First-principles data

| Formula | Space group | Method | Result |
|---|---|---|---|
| Y$_3$V$_2$N$_6$ | I4/mmm, No. 139 | DFT (r2SCAN) | mean Bader effective charge Q$_B$ of Y 2.04 e; mean Bader effective charge Q$_B$ of V 1.88 e; mean Bader effective charge Q$_B$ of N -1.65 e |
| MnH3C7O3 | P-1 | r2SCAN+rVV10 | mean Bader effective charge Q$_B$ of Mn 1.04 e; mean Bader effective charge Q$_B$ of H 0.13 e; mean Bader effective charge Q$_B$ of C 0.32 e; mean Bader effective charge Q$_B$ of O -1.21 e |